| formula | space group | method | result |
|---|---|---|---|
| monoclinic Au2PbRb2 | C2/c, No. 15 | r²SCAN | calculated VBM–CBM gap 0.0 eV |
| monoclinic Cl8CsH2V | C2/m, No. 12 | r2SCAN+rVV10 | E_above_hull 33 meV/atom; cohesion energy 2.99 eV/atom; density 2.57 g/cm³ |
| monoclinic CaMg9Pd3 | C2/m, No. 12 | r²SCAN | Bader volume averaged over Ca sites 16.0 Å³; Bader volume averaged over Mg sites 10.7 Å³; Bader volume averaged over Pd sites 50.3 Å³ |
| tetragonal O4PoRa2 | I4/mmm, No. 139 | HSE06 | calculated smallest direct gap 0.94 eV; calculated Eg (with SOC) 0.19 eV; calculated lowest direct bandgap including spin-orbit interaction 0.19 eV |
| hexagonal IrPY | P63/mmc, No. 194 | r²SCAN | electric field gradient (EFG) Vzz at yttrium nuclei -1.91 ×10²¹ V/m²; yttrium electric field gradient (EFG) asymmetry parameter 0.00; electric field gradient (EFG) Vzz at phosphorus nuclei 1.94 ×10²¹ V/m²; phosphorus electric field gradient (EFG) asymmetry parameter 0.00 |
| rhombohedral InNaSe2 | R-3m, No. 166 | r²SCAN | effective mass of electrons 0.37 m₀ |
| rhombohedral OTi12Zr6 | R-3m, No. 166 | r²SCAN | Re εr at 633 nm wavelength -0.92; ε2 at 633 nm 29 |
| orthorhombic S7Sn2Sr3 | Pbam, No. 55 | r²SCAN | Bader volume averaged over Sr sites 18.7 Å³; Bader volume averaged over Sn sites 17.0 Å³; Bader volume averaged over S sites 29.6 Å³ |
| cubic Ba5Ge6Pd6 | Im-3m, No. 229 | r²SCAN | cell volume per atom 24 Å³ per atom |
| monoclinic CsPuS4V | P21/m, No. 11 | r2SCAN+rVV10 | D(EF) 0.32 per eV per atom |
| Ba2LaInTe4 | P2/m | r²SCAN | bandgap (r2SCAN, SOC not included) 0.23 eV |
| monoclinic C6H6N2O2S | P21/c, No. 14 | HSE06 | calculated VBM–CBM gap 4.1 eV |